Simulation summary

HISS+SOC gives a (100) film of Pd2Au6Al (slab thickness of about 14 Å, indexed in the ordered cell, Au atoms nearest the surface replaced with Pt) a work function of 5.17 eV.